DFT results

Compound & Symmetry & Case & Method & Remark & Result \\
\hline
K$_{3}$Sb & Fm$\bar{3}$m, no. 225 & pressurized to 2 GPa & r²SCAN & doubtful & hole conductivity effective mass (directional harmonic mean) 1.027 m₀ \\
BaBiO$_{2}$Cl & Cmcm, no. 63 & biaxially strained by +1% in the (001) plane & LDA & - & V/N 20.7 Å3/atom \\
HfTiSi2 & P21/m & -2.4% uniaxial strain along [100] & PBE & - & density of states within about 0.2 eV of the Fermi energy 0.271 states/eV per atom; elastic strain energy 8.213 meV atom⁻¹; tension-positive uniaxial stress -6.779 GPa \\
ZrNb$_{2}$V$_{3}$N$_{6}$ & P3m1, no. 156 & uniaxial strain ε = -1% along [0001] & PET-OMAD-S (machine-learned potential) & - & elastic strain energy 1.466 meV atom⁻¹; tension-positive uniaxial stress -4.862 GPa \\
PbCdSeTe & P3m1, no. 156 & - & PET-OMat-S (machine-learned potential) & - & lowest zone-center optical phonon frequency (negative if imaginary) 22.80 cm-1 \\
InGa$_{3}$Se$_{3}$S & P3m1, no. 156 & - & GW (G0W0 from PBEsol) & - & calculated smallest direct gap 1.457 eV \\
Pb$_{2}$BiTaS$_{6}$ & C2/m, no. 12 & - & HSE06 & - & calculated E$_{g}$ 1.03 eV \\
Ni$_{6}$GeSi & P4/mmm, no. 123 & biaxially strained by +1% in the (001) plane & PBEsol & - & elastic strain energy 1.987 meV atom⁻¹; mean in-plane normal stress in the tension-positive convention 3.017 GPa \\